According to RPBE against the same mixture relaxed again, Sr4MoO6 [R-3c, rhombohedral] (compare: mixture) has an energy in RPBE above the mixture of its competing phases of 55 meV per atom. According to RPBE against the same mixture relaxed again, Zr2V2C3 [C2/m, monoclinic] (compare: mixture) has an energy in RPBE above the mixture of its competing phases of -7 meV per atom. At the RPBE against the same mixture relaxed again level, TiNb12Sn3 [Pmmm, orthorhombic] (compare: mixture) shows an energy in RPBE above the mixture of its competing phases of -1 meV per atom.